DFT results

Crystal & Space group & System & Theory & Remark & Result \\
\hline
monoclinic HfO2 & P21/c & Al on Hf's site next to interstitial F, charge -2, on the O site with 3 Hf at 2.04 to 2.14 Å, atom: O with 1 Al at 1.83 Å, 2 Hf at 2.06 to 2.07 Å and 1 F at 2.37 Å, 1.8 Å from the defect & PBEsol ΔSCF on r2SCAN geometries & such values missed their lab check & O 1s core-level shift relative to the same site in the perfect crystal -0.41 eV; O 1s BE shift referenced to the mean over O sites in the pristine host -0.65 eV \\
CNH(ads) → NH(ads) + C(ads) on mixed-terminated (N/Ti) TiN(100) & - & - & RPBE//rev-vdW-DF2 & - & reaction barrier measured from the adsorbed reactant 1.50 eV \\
Cu & Fm-3m & cleavage through a sheet of Sb on Cu sites in the (100) plane, 3.92 Sb per nm² or 1 per 4 primitive cells of the plane, neutral cell, cut between atomic planes 1.79 Å apart & r²SCAN & - & unrelaxed E$_{sep}$ (opening δ = 2.2 Å) 2.357 J m-2; ideal work of separation (rigid, fully separated) 2.603 J m-2 \\
amorphous SiO2 with 4.1 OH per nm² & - & reaction O-H* + MoO2Cl2 → O-MoO2Cl* + HCl at a full inhibitor layer of tris(dimethylamino)(methyl)silane (bound by SiMe(NMe2)3 + H* → SiC5H15N2* + C2H7N; 1.4 per nm²), less one molecule per cell,, 1.45 nm² cell, gas at 10 Pa & transition-state theory on optB88-vdW//r2SCAN+rVV10 & not checked against measurements; one patch of a glass that a learned potential made; the slab has a lower form; with estimated vibrations & k$_B$ T² d ln k/dT for the reaction from the adsorbed state at 400 °C 0.72 eV; log10 of the surface reaction rate constant relative to the adsorbed state, k in s⁻¹, T = 400 °C 7.8; lg(k$_{rev}$/s⁻¹), T = 400 °C 8.5; Arrhenius activation energy for product desorption into the gas phase at 400 °C 0.58 eV; log10 of the rate coefficient for desorption of the gaseous product in s⁻¹ at 400 °C 11.7; log10 of the reaction probability at 400 °C -3.8 \\